Calculated properties

| compound | symmetry | case | theory | remark | result |
|---|---|---|---|---|---|
| (10-11)-oriented Au2Sn3 surface | R-3c | 8.8 Å thick layer | PBEsol | - | density of states N(E) averaged over approximately E_F ± 0.2 eV 0.393 states/eV per atom |
| RhSn2 | Fm-3m | (311) surface, 11.4 Å film | PBEsol | - | density of states N(E) averaged over approximately E_F ± 0.2 eV 0.486 states/eV per atom |
| (100)-oriented Zr3Cr2N5 surface | C2/m | 13.1 Å thick layer | HSE06 | - | density of states N(E) averaged over approximately E_F ± 0.2 eV 0.119 states/eV per atom; near-E_F spin polarization -72.94 %; largest atomic spin magnetic moment 2.978 Bohr magnetons |
| RuPt2Al4 | R-3m | (0001) surface, 13.7 Å film | r2SCAN | - | density of states N(E) averaged over approximately E_F ± 0.2 eV 0.363 states/eV per atom |
| (100)-oriented In5Sn2Bi4 surface | P2/m | 8.3 Å thick layer | WC | - | density of states N(E) averaged over approximately E_F ± 0.2 eV 0.491 states/eV per atom |
| (110)-oriented AgAl8 surface | I4/mmm | 12.1 Å thick layer | TM | doubtful | density of states N(E) averaged over approximately E_F ± 0.2 eV 0.371 states/eV per atom |
| (101)-oriented YScAs surface | P4/nmm | 14.4 Å thick layer | HSE06 | - | density of states N(E) averaged over approximately E_F ± 0.2 eV 0.694 states/eV per atom |
| Zr2TaSi2 | P4/mbm | - | r²SCAN+SOC | - | density of states N(E) averaged over approximately E_F ± 0.2 eV 0.392 states/eV per atom |
| (11-20)-oriented Hf4C2AsTe surface | P-6m2 | 5.1 Å thick layer | PBEsol | - | density of states N(E) averaged over approximately E_F ± 0.2 eV 0.629 states/eV per atom |
| (100)-oriented TiNbSb surface | P4/nmm | 8.8 Å thick layer | HSE06 | - | density of states N(E) averaged over approximately E_F ± 0.2 eV 0.687 states/eV per atom |
| Ag4CuZn5 | P4/mmm | (110) surface, 8.3 Å film | vdW-DF-C09 | doubtful | density of states N(E) averaged over approximately E_F ± 0.2 eV 0.212 states/eV per atom |
| Nb2CrMn | Fm-3m | - | MGGAC | - | density of states N(E) averaged over approximately E_F ± 0.2 eV 0.843 states/eV per atom; Fermi-surface average of v_F 4.028 10⁵ m/s |